Li2YRhO4 (space group P2/m)
functional: WC
calculated minimum direct energy gap: 1.302 eV

chalcopyrite BeSiAs2 (space group I-42d)
functional: DFT (PBEsol)
calculated minimum direct energy gap: 0.899 eV

SrCd2O3 (space group Immm), on the lattice of SrZn2O3
functional: HSE06 hybrid DFT
calculated minimum direct energy gap: 2.737 eV

Cu2CdSnSTe3 (space group Cm)
functional: TM
remark: doubtful: the gap is so narrow that the bands may be crossed or inverted
calculated minimum direct energy gap: 0.108 eV

KCdSbCl6 (space group P312)
functional: HSE06 hybrid DFT
calculated minimum direct energy gap: 4.316 eV
polycrystalline shear modulus in the Voigt-Reuss-Hill approximation: 5.50 GPa
Hill-averaged Young's modulus: 14.64 GPa
elastic stiffness coefficient c11: 30.00 GPa
elastic stiffness coefficient c12: 18.05 GPa
elastic stiffness coefficient c13: 9.50 GPa

CsInMo2O8 (space group P-3m1), at the lattice parameters of RbInMo2O8
functional: DFT (PBEsol)
calculated minimum direct energy gap: 4.237 eV

AuCd2AlS4 (space group I-42m)
functional: r2SCAN meta-GGA
calculated minimum direct energy gap: 1.190 eV

tetragonal LaVO4 (space group I41/amd), +2% uniaxial strain along [001]
functional: HSE06 hybrid DFT
calculated minimum direct energy gap: 4.532 eV

Mg2In2O5 (space group R3m)
functional: TASK
calculated minimum direct energy gap: 3.219 eV

RbK2I3 (space group P-3m1)
functional: evGW@r2SCAN
calculated minimum direct energy gap: 7.040 eV

In4AlP4As (space group Imm2), +3% equibiaxial strain in (010)
functional: r2SCANh
calculated minimum direct energy gap: 1.292 eV
energy difference ΔE with respect to the unstrained lattice: 19.68 meV atom⁻¹
average in-plane normal stress (+ tensile, − compressive): 4.095 GPa

HfPt2SSe5 (space group P3m1)
functional: HSE06 hybrid DFT
calculated minimum direct energy gap: 1.408 eV